First-principles data

Calculations on an In atom (bonded to 6 O; 3.36 Å from the defect) (the lower in coupling of 2 such) at an O vacancy holding two H (charge 0; as two H on metals; the missing O was bonded to 2 Ga and 1 Zn; nearest metals Ga at 1.9 Å, Zn at 2.1 Å, Ga at 2.2 Å, In at 3.4 Å and Ga at 3.7 Å) in reduced-density amorphous InGaZnO₄ (ρ = 5.24 g cm⁻³) with HSE06 on r2SCAN geometries (remark: such values missed their lab check, which had only other elements; a learned potential made the glass) yield an indium-115 quadrupolar coupling C_Q of -288 MHz.